Simulation summary

Calculations on the gas-phase reaction WBr3Cl2 + HCl → WBr2Cl3 + HBr with ωB97M-V//ωB97X-D3(BJ) yield an Eckart tunnelling factor κ at 100 °C for the highest TS of 1.2, an Eckart tunnelling factor κ at 200 °C for the highest TS of 1.2, an Eckart tunnelling factor κ at 300 °C for the highest TS of 1.1 and an Eckart tunnelling factor κ at 400 °C for the highest TS of 1.1.

With ωB97M-V//ωB97X-D3(BJ), we obtain for the gas-phase abstraction Sc(Me-amd)Cp2 + H → Sc(CH3NC(CH2)NCH3)Cp2 + H2 (Me-amd: N,N'-dimethylacetamidinate) an Eckart tunnelling factor κ at 100 °C for the highest TS of 4.5, an Eckart tunnelling factor κ at 200 °C for the highest TS of 2.5, an Eckart tunnelling factor κ at 300 °C for the highest TS of 1.8 and an Eckart tunnelling factor κ at 400 °C for the highest TS of 1.6.

Calculations on the gas-phase ligand exchange AlH2F + SiH4 → AlH3 + SiH3F with ωB97M-V//ωB97X-D3(BJ) yield an Eckart tunnelling factor κ at 100 °C for the highest TS of 1, an Eckart tunnelling factor κ at 200 °C for the highest TS of 1, an Eckart tunnelling factor κ at 300 °C for the highest TS of 1 and an Eckart tunnelling factor κ at 400 °C for the highest TS of 1.

Calculations on the ligand-exchange pathway from TiI4 + GeH4 to TiHI3 + GeH3I in the gas phase with ωB97M-V//ωB97X-D3(BJ) yield an Eckart tunnelling factor κ at 100 °C for the highest TS of 1, an Eckart tunnelling factor κ at 200 °C for the highest TS of 1, an Eckart tunnelling factor κ at 300 °C for the highest TS of 1 and an Eckart tunnelling factor κ at 400 °C for the highest TS of 1.